Calculated properties

1. amorphous Co-Fe-B-P (39 at.% Fe, 10 at.% B and 9 at.% P, balance Co): r2SCAN meta-GGA (remark: a learned potential made the glass) specific heat capacity in the harmonic approximation at 100 K 0.237 kJ/(kg K), specific heat capacity in the harmonic approximation at 150 K 0.331 kJ/(kg K), specific heat capacity in the harmonic approximation at 200 K 0.385 kJ/(kg K), specific heat capacity in the harmonic approximation at 250 K 0.418 kJ/(kg K), specific heat capacity in the harmonic approximation at 300 K 0.438 kJ/(kg K), specific heat capacity in the harmonic approximation at 400 K 0.462 kJ/(kg K)
2. amorphous S-Se-Sb (33 at.% Se and 29 at.% Sb, balance S): r2SCAN+rVV10 (remark: a learned potential made the glass) specific heat capacity in the harmonic approximation at 100 K 0.227 kJ/(kg K), specific heat capacity in the harmonic approximation at 150 K 0.273 kJ/(kg K), specific heat capacity in the harmonic approximation at 200 K 0.297 kJ/(kg K), specific heat capacity in the harmonic approximation at 250 K 0.310 kJ/(kg K), specific heat capacity in the harmonic approximation at 300 K 0.318 kJ/(kg K), specific heat capacity in the harmonic approximation at 400 K 0.327 kJ/(kg K)
3. amorphous Ga20S44Se36: r2SCAN+rVV10 (remark: a learned potential made the glass) specific heat capacity in the harmonic approximation at 500 K 0.427 kJ/(kg K), specific heat capacity in the harmonic approximation at 600 K 0.431 kJ/(kg K)
4. amorphous aluminum silicon tantalum oxide (Al0.61Si0.26Ta0.13O1.76): r2SCAN+rVV10 (remark: a learned potential made the glass) specific heat capacity in the harmonic approximation at 100 K 0.191 kJ/(kg K), specific heat capacity in the harmonic approximation at 150 K 0.317 kJ/(kg K), specific heat capacity in the harmonic approximation at 200 K 0.426 kJ/(kg K), specific heat capacity in the harmonic approximation at 250 K 0.515 kJ/(kg K), specific heat capacity in the harmonic approximation at 300 K 0.587 kJ/(kg K), specific heat capacity in the harmonic approximation at 400 K 0.688 kJ/(kg K)
5. amorphous Si0.449C0.551:H (31 at.% H, density 2.325 g/cm³): r2SCAN+rVV10 (remark: a learned potential made the glass) specific heat capacity in the harmonic approximation at 500 K 1.24 kJ/(kg K), specific heat capacity in the harmonic approximation at 600 K 1.35 kJ/(kg K)
6. amorphous ITZO (Sn:In:Zn = 74:15:11): r2SCAN+rVV10 (remark: a learned potential made the glass) specific heat capacity in the harmonic approximation at 100 K 0.161 kJ/(kg K), specific heat capacity in the harmonic approximation at 150 K 0.239 kJ/(kg K), specific heat capacity in the harmonic approximation at 200 K 0.300 kJ/(kg K), specific heat capacity in the harmonic approximation at 250 K 0.345 kJ/(kg K), specific heat capacity in the harmonic approximation at 300 K 0.379 kJ/(kg K), specific heat capacity in the harmonic approximation at 400 K 0.421 kJ/(kg K)
7. amorphous Fe-Si-B (20 at.% Si and 14 at.% B, balance Fe): r2SCAN meta-GGA (remark: a learned potential made the glass) specific heat capacity in the harmonic approximation at 500 K 0.534 kJ/(kg K), specific heat capacity in the harmonic approximation at 600 K 0.543 kJ/(kg K)
8. amorphous SiLaAlON (25.8 at.% Si, 7.3 at.% La, 5.4 at.% Al, 43 at.% O and 18.4 at.% N): r2SCAN+rVV10 (remark: a learned potential made the glass) specific heat capacity in the harmonic approximation at 500 K 0.713 kJ/(kg K), specific heat capacity in the harmonic approximation at 600 K 0.755 kJ/(kg K)